According to DD-r2SCAN, a missing O atom in monoclinic HfO₂ (O site in a shell of 3 Hf, mean radius 2.08 Å, charge states +1 and 0 with net moments of 1 μB and 0 μB respectively, the 0 state being metastable) (remark: the host also self-traps holes; such values missed their lab check) has a vertical emission energy for radiative hole capture at charge state 0 of 3.53 eV and an E_abs for hole photoemission to the valence band from q = +1 (vertical) of 5.65 eV.